1. monoclinic SbB3O6 (C2, monoclinic), temperature: 300 K: DFT (r2SCAN) a-axis phonon thermal conductivity κph 11 W/mK, lattice thermal conductivity along [010] 4.7 W/mK, κL along c 5.2 W/mK
2. rhombohedral BiScTe3 (R3m, rhombohedral): r²SCAN+rVV10 1D u_rms(Bi) at 0 K 0.038 Å, 1D u_rms(Sc) at 0 K 0.050 Å, 1D u_rms(Te) at 0 K 0.040 Å
3. hexagonal BeS (P63mc, hexagonal), conduction electrons: HSE06 + SOC largest ratio of power factor to scattering time at 300 K 6.6 ×10¹⁰ W/(m K² s), largest ratio of power factor to scattering time at 600 K 14 ×10¹⁰ W/(m K² s)
4. trigonal PbMgOsO6 (P312, trigonal), 189Os Mössbauer parameters: DFT (r2SCAN) osmium nuclear quadrupole coupling e²Qq 4.42 mm/s, main component Vzz of the EFG tensor at Os 6.20 ×10²¹ V/m², η of the EFG at Os 0.00
5. orthorhombic FeNi2Ir (Pmmn, orthorhombic): DFT (r2SCAN) main component Vzz of the EFG tensor at Ir -5.16 ×10²¹ V/m², η of the EFG at Ir 0.27, modulus of the iridium nuclear quadrupole coupling e²Qq/h 102 MHz, max. NQR freq. (Ir) 51.6 MHz
6. ZnGeP2(100) (I-42d) covered by CuCl(100) (F-43m), coincidence cell 2: r²SCAN+rVV10 with dielectric-dependent hybrid r²SCAN band edges (remark: this method missed its lab check) VBO (CuCl relative to ZnGeP2) -0.77 eV, CBO (CuCl relative to ZnGeP2) 0.39 eV
7. orthorhombic ordered BaTe0.5Se1.5 (Immm, orthorhombic), conduction electrons: r²SCAN + SOC (remark: The undoped crystal's own electrons and holes change the coefficient by 10 μV/K or more up to 10²⁰ per cm³ at 300 K, up to 10²¹ at 600 K and up to 10²¹ at 900 K, and the second set's often at heavier doping and lower temperature too. Those values, of which some even have their sign reversed, hang on the overlap, and on giving electrons and holes the same relaxation time. r2SCAN can close a real gap. HSE06 gives these bands no gap) Seebeck coefficient at 300 K and a carrier concentration of 1e+18 cm⁻³ -1 μV K⁻¹, Seebeck coefficient at 300 K and a carrier concentration of 1e+19 cm⁻³ -1 μV K⁻¹
8. BAs(111)B (F-43m) covered by BeS(111)A (F-43m), coincidence cell 4: r²SCAN+rVV10 with HSE06 band edges (remark: not checked against measurements) CBO (BeS relative to BAs) 0.37 eV
9. tetragonal Hf2CrPt9 (P4/mmm, tetragonal): r²SCAN + SOC chromium orbital moment m_orb for S ∥ c 0.072 μ_B, orbital magnetic moment of chromium with spins along [110] 0.091 μ_B
10. tetragonal SrSnP (P4/nmm, tetragonal): r²SCAN + SOC (remark: The undoped crystal's own electrons and holes change the coefficient by 10 μV/K or more up to 10²¹ per cm³ at 300 K, up to 10²¹ at 600 K and up to 10²¹ at 900 K, and the second set's often at heavier doping and lower temperature too. Those values, of which some even have their sign reversed, hang on the overlap, and on giving electrons and holes the same relaxation time. r2SCAN can close a real gap. HSE06 gives these bands no gap) 300 K thermoelectric power (TEP) without doping -2 μV K⁻¹, 900 K thermoelectric power (TEP) without doping -9 μV K⁻¹
11. tetragonal TaRh2Au (P4/mmm, tetragonal): DFT (r2SCAN) main component Vzz of the EFG tensor at Au -7.32 ×10²¹ V/m², η of the EFG at Au 0.00, modulus of the gold nuclear quadrupole coupling e²Qq/h 96.9 MHz, max. NQR freq. (Au) 48.4 MHz
12. UOs4P12 (Im-3): DFT (r2SCAN) main component Vzz of the EFG tensor at Os 13.3 ×10²¹ V/m², η of the EFG at Os 0.12, modulus of the osmium nuclear quadrupole coupling e²Qq/h 276 MHz, max. NQR freq. (Os) 138 MHz
13. monoclinic AuH3SI3 (Pc, monoclinic), 197Au Mössbauer parameters: r²SCAN+rVV10 nuclear quadrupole splitting of Au -2.06 mm/s, main component Vzz of the EFG tensor at Au -19.2 ×10²¹ V/m², η of the EFG at Au 0.24
14. tetragonal ScRhIrSi2 (I-4m2, tetragonal): DFT (r2SCAN) main component Vzz of the EFG tensor at Ir 2.96 ×10²¹ V/m², η of the EFG at Ir 0.00, modulus of the iridium nuclear quadrupole coupling e²Qq/h 58.3 MHz, max. NQR freq. (Ir) 29.2 MHz, η of the EFG at Si 0.31
15. rhombohedral CaAl2As2O7 (R32, rhombohedral): DFT (r2SCAN) 1D u_rms(Ca) at 298 K 0.095 Å, 1D u_rms(Al) at 298 K 0.084 Å, 1D u_rms(As) at 298 K 0.086 Å, 1D u_rms(O) at 298 K 0.105 Å
16. tetragonal Hf3MnFe2 (P4/mmm, tetragonal): DFT (r2SCAN) paramagnetic Curie temperature θp 869 K, bandwidth of the spin-wave dispersion 608 meV, maximum magnon velocity v_max 33 km/s
17. CaSn(BO3)2 (R-3), Sb on Sn's site, in the growth that favours it most: r²SCAN with HSE06 band edges ΔHf (EF = E_VBM + Eg/2) 0.03 eV
18. R-3m YOF(0001) on P63mc ZnS(0001)A [4H polytype]: r²SCAN+rVV10 separation work 0.69 J m-2, shortest interatomic distance across the interface 2.16 Å, interface dipole -0.43 eV
19. tetragonal Co4Ni15Pd (P4/mmm, tetragonal): r²SCAN + SOC magnetic anisotropy constant K -1.31 MJ/m³, magneto-crystalline anisotropy energy E_MCA -0.093 meV per magnetic atom
20. orthorhombic La2CuAlS5 (Cmc21, orthorhombic): r²SCAN + SOC intrinsic conductivity normalised by the relaxation time τ at 600 K 9.8e-06 ×10¹⁸ per Ω m s
21. tetragonal Na5Ho4Si4O16F (I-4, tetragonal), temperature: 300 K: DFT (r2SCAN) mode-heat-capacity-weighted average anharmonic linewidth as a percentage of frequency 3.0
22. monoclinic FeAs4 (C2/m, monoclinic), conduction electrons: HSE06 + SOC Seebeck coefficient at 600 K and a carrier concentration of 1e+18 cm⁻³ -574 μV K⁻¹, Seebeck coefficient at 600 K and a carrier concentration of 1e+19 cm⁻³ -384 μV K⁻¹, Seebeck coefficient at 600 K and a carrier concentration of 1e+20 cm⁻³ -207 μV K⁻¹, Seebeck coefficient at 600 K and a carrier concentration of 1e+21 cm⁻³ -76 μV K⁻¹
23. AgInS2(101) (I-42d) covered by ZnSnAs2(101) (I-42d), coincidence cell 2: r²SCAN+rVV10 with HSE06 band edges (remark: this method missed its lab check) VBO (ZnSnAs2 relative to AgInS2) 0.58 eV, CBO (ZnSnAs2 relative to AgInS2) -0.23 eV
24. monoclinic NaMgIrH4 (P21/m, monoclinic): DFT (r2SCAN) main component Vzz of the EFG tensor at Ir -15.3 ×10²¹ V/m², η of the EFG at Ir 0.22, modulus of the iridium nuclear quadrupole coupling e²Qq/h 301 MHz, max. NQR freq. (Ir) 152 MHz
25. triclinic Cu2ZnSnSeS3 (P1, triclinic), substitutional Mn impurity at the Sn site, Δμ at the growth limit of lowest defect ΔHf: r²SCAN with HSE06 band edges (remark: further charges may be stable) ΔHf (EF = E_VBM + Eg/2) 0.69 eV
26. apatite-type Ba5V3O12F, substitutional Pm impurity at the Ba site, defect at 4f (1/3, 2/3, 0.0), optimal synthesis conditions for its formation: r²SCAN with HSE06 band edges (remark: further charges may be stable) ΔHf (EF = E_VBM + Eg/2) -0.67 eV
27. cubic TiS2 (Fd-3m, cubic): HSE06 + SOC intrinsic carrier concentration at 300 K 1.4e+17 cm⁻³
28. monoclinic Ba6Sn2P (P21/c, monoclinic): DFT (r2SCAN) electron effective mass m* 1.40 m_0
29. tetragonal In2MoO6 (P42/mnm, tetragonal): r²SCAN + SOC (remark: The undoped crystal's own electrons and holes change the coefficient by 10 μV/K or more up to 10¹⁸ per cm³ at 900 K, and the second set's often at heavier doping and lower temperature too. Those values hang on the gap, and on giving electrons and holes the same relaxation time. r2SCAN usually makes a gap too narrow. HSE06 gives these bands a gap of 2.32 eV) intrinsic conductivity normalised by the relaxation time τ at 600 K 1.2e-05 ×10¹⁸ per Ω m s
30. hexagonal Sr3IrN3 (P63/m, hexagonal), 193Ir Mössbauer parameters: DFT (r2SCAN) nuclear quadrupole splitting of Ir -0.60 mm/s, main component Vzz of the EFG tensor at Ir -3.86 ×10²¹ V/m², η of the EFG at Ir 0.04
31. orthorhombic MoMn2P (Cmcm, orthorhombic): r²SCAN + SOC magnetic anisotropy constant K 0.48 MJ/m³, magneto-crystalline anisotropy energy E_MCA 0.078 meV per magnetic atom
32. orthorhombic LaCuAuGa2 (Imm2, orthorhombic): DFT (r2SCAN) η of the EFG at Cu 0.65